Calculated properties

compound & symmetry & theory & electron effective mass [m_e] \\
\hline
ordered Ba$_{0.8}$Ca$_{0.2}$Se & R-3m & r2SCAN+rVV10 & 0.43 \\
AcCuZr$_{2}$N$_{4}$ & Cmcm & DFT-r2SCAN & 1.00 \\
CsLiBaP$_{2}$O$_{7}$ & P2$_{1}$/c & DFT-r2SCAN & 0.52 \\
SrAg$_{2}$SnSe$_{3}$S & P1 & r2SCAN+rVV10 & 0.27 \\
Tl$_{3}$Al$_{13}$S$_{21}$ & Cm & DFT-r2SCAN & 1.90 \\
Cu$_{2}$CdSiTe$_{2}$S$_{2}$ & Fmm2 & DFT-r2SCAN & 0.24 \\
Rb$_{2}$AlH$_{2}$F$_{3}$ & Cmmm & DFT-r2SCAN & 1.40 \\
trichlorotriamminerhodium(III) & P2$_{1}$/m & r2SCAN+rVV10 & 2.70 \\